First-principles data

Calculations on Cs2LiPO4 (space group Cmc21, #36) with r²SCAN yield a bulk modulus of 33 GPa.
Calculations on LiUO3Br (space group Imma, #74) with r²SCAN+D4 yield a bulk modulus of 45 GPa.